Compound  Symmetry  Case  Method  Separation r(Al–Al) of the neighboring atoms pulled apart most under compression to 0% strain [Å]  Separation r(Al–Al) of the neighboring atoms pulled apart most under compression to 0.8% strain [Å]  Separation r(Al–Al) of the neighboring atoms pulled apart most under compression to 2% strain [Å]  Separation r(Al–Al) of the neighboring atoms pulled apart most under compression to 4% strain [Å]  Separation r(Al–Al) of the neighboring atoms pulled apart most under compression to 6% strain [Å]  Separation r(Al–Al) of the neighboring atoms pulled apart most under compression to 8% strain [Å]
Pt-Al compound PtAl₂  Fm3̄m, cubic  CaF2-type, [100] compression, all other stresses relaxed to zero  r²SCAN  2.949  2.959  2.972  2.995  3.017  3.038